Crystal  Space group  System  Method  Remark  E_surf [J m-2]
Mg3N2  Ia-3  (111) surface  DFT-r2SCAN  -  1.24
U2GeSe  C2/c  (11-1) surface  r2SCAN+D4  -  1.24
orthorhombic intermetallic PrNi4Ru(131)  Cmmm  -  DFT-r2SCAN  -  1.93
cubic Cd30S8Se24Sn(110)  P-43m  -  r2SCAN+rVV10  may be polar  0.53
brownmillerite-type Al2Ca2O5(011)  -  -  DFT-r2SCAN  may be polar  1.70
Li2PdSn  F-43m  (110) surface  DFT-r2SCAN  -  0.88
orthorhombic Ge2O6Ti(011)  Pbcn  -  DFT-r2SCAN  -  1.34
monoclinic Cs2F4GaH2N(101)  P21  -  DFT-r2SCAN  -  0.25
HgBe3I6  R-3  (10-11) surface  r2SCAN+rVV10  -  0.21
tetragonal Zr4NbGe3 (zirconium niobium germanide)  I4/mcm  (321)-oriented surface  DFT-r2SCAN  -  1.94
CrAlSb2  Imm2  (130) surface  r2SCAN+rVV10  -  0.93
Sb7Te  R-3m  (0001) surface  r2SCAN+rVV10  -  0.34
rhombohedral Ga2Ti5O3 (gallium titanium oxide)  R3m  (0001)-oriented surface  DFT-r2SCAN  -  0.24
orthorhombic CO2Sc3(150)  Immm  -  DFT-r2SCAN  -  1.44
tetragonal ordered ZnSn0.5Ge0.5As2(102)  I-4  -  DFT-r2SCAN  -  0.72
Fe3Pt  Pm-3n  (100) surface  r2SCAN+rVV10  -  2.54